{"compound": "C6H2F4", "space_group": "P2_1/c", "method": "r2SCAN+D4", "lattice energy [kJ/mol]": 55.8, "lattice energy without the dispersion term [kJ/mol]": 25.1}